{"compound": "bare NiSi(010), in the setting Pnma, whose b is the shortest axis", "system": "Hf atom (bonded to 4 N) of intact adsorbed Hf(NEtMe)4, coverage 0.44 per nm²", "method": "r2SCAN ΔSCF on r2SCAN+rVV10 geometries", "remark": "not checked against measurements; the thin slab distorts; the surface is metastable, as it has a lower form; less sure for a transition metal in a compound", "core-level Hf 4f7/2 binding-energy shift (relative to Hf bonded to 4 N in gaseous Hf(NEtMe)4, after adding the adsorbate-free surface's work function) [eV]": 0.99, "initial-state part of the Hf 4f7/2 shift (relative to Hf bonded to 4 N in gaseous Hf(NEtMe)4, after adding the adsorbate-free surface's work function) [eV]": 3.42, "final-state (screening) part of the Hf 4f7/2 shift (relative to Hf bonded to 4 N in gaseous Hf(NEtMe)4, after adding the adsorbate-free surface's work function) [eV]": -2.43}
{"compound": "hydroxylated anatase TiO2 (001) facet with 4.7 singly coordinated OH groups per nm²", "system": "Si atom (bonded to 3 H and N; one of 2 alike) of intact adsorbed trisilylamine, surface coverage 0.78 nm⁻²", "method": "HSE06 ΔSCF on r2SCAN+rVV10 geometries", "remark": "its lab check passed, but had no case like this; the real surface's full reconstruction is left out", "Si 2p3/2 binding energy (referenced to the vacuum level of the adsorbate-free surface, calibrated to one measured line) [eV]": 106.55}
{"compound": "the reaction HCOOH* → CHOH* + O* on Rh(100)", "method": "rev-vdW-DF2", "remark": "not checked against measurements", "ΔE of reaction with adsorbates at infinite separation [eV]": -0.01}
{"compound": "gas-phase dissociation NbCl5(NMe3)⁻ → NbCl5⁻ + NMe3", "method": "ωB97M-V//ωB97X-D3(BJ)", "remark": "not checked against measurements", "dissociation energy D_0 [eV]": 0.71}
{"compound": "restructured model of amorphous Si3N4 containing NH2 and NH", "system": "one impact of a neutral 35 eV Ar atom, θ = 0° from the surface normal, impact parameter b = 1.12 Å (N, depth 4.2 Å) and 0.41 Å (Si, depth 5.2 Å), T_slab = 0 K, depth = 0 at the topmost host atom, negative above", "method": "r2SCAN molecular dynamics", "remark": "one trajectory, not a mean; a learned potential made the glass", "projectile–nearest-atom separation at 31.5 fs [angstrom]": 1.85, "projectile–nearest-atom separation at 37.6 fs [angstrom]": 1.81, "projectile–nearest-atom separation at 43.1 fs [angstrom]": 1.63, "projectile–nearest-atom separation at 71.3 fs [angstrom]": 2.37, "projectile–nearest-atom separation at 126.8 fs [angstrom]": 1.93, "projectile–nearest-atom separation at 190.9 fs [angstrom]": 2.18}
{"compound": "amorphous In-Ga-Zn oxide (In:Ga:Zn = 1:4:1)", "system": "O atom (bonded to 3 Ga; 2.62 Å from the defect) at an O vacancy holding one H (charge -1; as H on metal; the missing O was bonded to 2 Ga and 1 Zn; nearest metals Ga at 1.3 Å, Ga at 1.7 Å, Zn at 2.1 Å, Ga at 3.0 Å and Ga at 3.5 Å)", "method": "HSE06 on r2SCAN geometries", "remark": "such values missed their lab check; a learned potential made the glass; metals trap two of the electrons, and in HSE06 such forms are almost never as stable as charge +1", "¹⁷O quadrupole coupling C_Q (eQV_zz/h) [MHz]": 5.54}
{"compound": "TaC", "space_group": "Fm-3m", "system": "free-standing 0.22 nm thick (100) film, 1 atomic layer", "method": "RPBE on rescaled r2SCAN geometries", "maximum atomic magnetic moment [μ_B]": 0.67, "minimum local magnetic moment (negative if antiparallel to the largest) [μ_B]": -0.07, "summed site magnetic moments Σm_i per 2-atom cell [μ_B]": 0.60}
{"compound": "adsorbed Pt monomer on Mo(110) stretched biaxially by 3%", "method": "r2SCAN+rVV10", "d(ad–Mo), shortest, most stable site [angstrom]": 2.52, "perpendicular height over the clean surface's highest atom, in the most favorable site [angstrom]": 1.81, "QTAIM (Bader) charge at the minimum-energy site [e]": -0.85, "unsigned Hirshfeld spin moment of the adatom in its ground-state adsorption site [μ_B]": 0.00}